Simulation summary

Compound, Space group, Case, Functional, Result
(001)-oriented AlY3Se2 surface, "Immm, no. 71", 12.7 Å film, r2SCAN meta-GGA, mean distance to the nearest neighbour 2.874 Å; distance between the film's outermost nuclei 10.80 Å; shortest distance between two atoms 2.845 Å
(11-20)-oriented CuYP surface, "P-6m2, no. 187", 9.7 Å film, r2SCAN meta-GGA, mean distance to the nearest neighbour 2.468 Å; distance between the film's outermost nuclei 7.813 Å; shortest distance between two atoms 2.233 Å
Sc5In2Al, I4/mmm, "(100) surface, 4.5 Å film", r2SCAN meta-GGA, mean distance to the nearest neighbour 2.954 Å; distance between the film's outermost nuclei 3.060 Å; shortest distance between two atoms 2.754 Å
(100)-oriented ordered Ba0.5Sr0.5WO4 surface, "I-4m2, no. 119", 3.9 Å film, HSE06 hybrid DFT, mean distance to the nearest neighbour 1.901 Å; distance between the film's outermost nuclei 2.715 Å; shortest distance between two atoms 1.751 Å
W2C, -, "(11-20) film, about 10 Å thick, with Mo for the outermost W", DFT (PBEsol), mean distance to the nearest neighbour 2.072 Å; height between the outermost atoms 8.949 Å; distance from a replaced site to the nearest atom of the rest of the film 2.035 Å
(100)-oriented MoV3 surface, "Immm, no. 71", 9.0 Å film, r2SCAN meta-GGA, mean distance to the nearest neighbour 2.493 Å; distance between the film's outermost nuclei 7.468 Å; shortest distance between two atoms 2.369 Å
ZnAu2Ni, -, "(110) thin film, about 8 Å thick, with Ag for the outermost Au", DFT (PBEsol), mean distance to the nearest neighbour 2.499 Å; height between the outermost atoms 6.174 Å; distance from a replaced site to the nearest atom of the rest of the film 2.641 Å
(010)-oriented SnZnCu2SeTe3 surface, "Cm, no. 8", 8.5 Å film, r2SCAN meta-GGA, mean distance to the nearest neighbour 2.529 Å; distance between the film's outermost nuclei 7.088 Å; shortest distance between two atoms 2.394 Å
Sc3ZnGa3Ge2, P-62m, "(10-10) surface, 5.9 Å film", r2SCAN meta-GGA, mean distance to the nearest neighbour 2.618 Å; distance between the film's outermost nuclei 4.455 Å; shortest distance between two atoms 2.564 Å
(110)-oriented Cd2OSe surface, "I-42d, no. 122", 7.9 Å film, HSE06 hybrid DFT, mean distance to the nearest neighbour 2.248 Å; distance between the film's outermost nuclei 6.635 Å; shortest distance between two atoms 2.082 Å
(110)-oriented ZrBaF6 surface, "Cmme, no. 67", 12.6 Å film, HSE06 hybrid DFT, mean distance to the nearest neighbour 2.133 Å; distance between the film's outermost nuclei 11.90 Å; shortest distance between two atoms 2.008 Å
(010)-oriented CoZrSi surface, "Pnma, no. 62", 3.8 Å film, r2SCAN meta-GGA, mean distance to the nearest neighbour 2.307 Å; distance between the film's outermost nuclei 2.297 Å; shortest distance between two atoms 2.251 Å